First-principles data

Q: What does r2SCAN give for the (100) surface of HfVF6 [Fm-3m]?
A: The valence band maximum below the vacuum level is 4.7 eV.

Task: estimate the r2SCAN result for the (001) surface of LiPbI3 [P21/m].
Answer: valence band maximum below the vacuum level 6.8 eV